[r2SCAN] Ca4Ag3Ga (P4/mmm): wavelength of the reflectance dip = 440 nm, reflectance at the dip = 45 %
[r2SCAN+rVV10] Tl3AsSe4 (Pnma, no. 62): me* (DOS) = 2.0 mₑ, effective conduction band density of states (300 K) = 7.3e+19 per cm³, E_CB2 − E_CB1 = 0.00 eV, effective mass of a hole (m*h) = 0.67 mₑ, hole DOS effective mass = 1.2 mₑ, VB effective density of states at 300 K = 3.1e+19 per cm³
[r2SCAN] MgHfGa6 (P4/mmm): L* value = 89, color coordinate a* = -1, yellowness (b*) = 3, CIE 1976 a,b chroma = 3
[r2SCAN] Li4TiO4 (Cmcm, no. 63): zz component of the Ti electric-field-gradient tensor in its principal axis system = 3.21 ×10²¹ V/m², η of the EFG at Ti = 0.53, magnitude of the Ti quadrupole coupling constant = 19.2 MHz, highest ν_NQR(Ti) = 3.99 MHz